Calculated properties

We ran r2SCAN meta-GGA on Cu3TaAs2I2 (Cmm2) (+0.75% biaxial strain in the (010) plane) and found that its CBM effective mass is 1.22 mₑ.

When lithium metaniobate (No. 12) (+1.6% strain applied along the [010] axis) is calculated with LAK (remark: doubtful), the CBM effective mass is 3.66 mₑ.

We ran DFT (PBE) on ordered Sn$_{0.5}$Ge$_{2.5}$N$_4$ (No. 6) and found that its CBM effective mass is 0.23 mₑ.

When Zn$_3$PbTe$_4$ (No. 186) is calculated with DFT (PBEsol), the CBM effective mass is 0.15 mₑ.

We ran revTPSS on iodine(III) fluoride (No. 36) ([001], [010] shear strain component = +3%) and found that its CBM effective mass is 2.89 mₑ.

We ran DFT (PBE) on yttrium orthoniobate (No. 65) and found that its CBM effective mass is 0.90 mₑ.

When KLiTaNbO6 (R3) is calculated with DFT (PBE), the CBM effective mass is 0.88 mₑ.

When MgCdZnO$_3$ (No. 156) (+0.75% strain applied along the [1$\bar{1}$00] axis) is calculated with DFT (PBE), the CBM effective mass is 0.19 mₑ.

We ran DFT-LDA on CsCl-type caesium auride (pressure: 4 GPa) and found that its CBM effective mass is 0.18 mₑ.

When YScAlN3 (Imm2) is calculated with optB88-vdW (remark: doubtful), the CBM effective mass is 0.31 mₑ.

In experiments on SiO2 (amorphous), the electron mass is 0.5 m_e (film, tunnelling effective mass, thermally grown thin oxide, Fowler-Nordheim tunnelling). When high quartz (silicon(IV) oxide) ((0001)-plane biaxial strain: +3%) is calculated with DFT (PBE), the CBM effective mass is 0.51 mₑ.

When lithium zinc niobate (No. 91) (+1.6% strain applied along the [001] axis) is calculated with vdW-DF-cx, the CBM effective mass is 0.93 mₑ.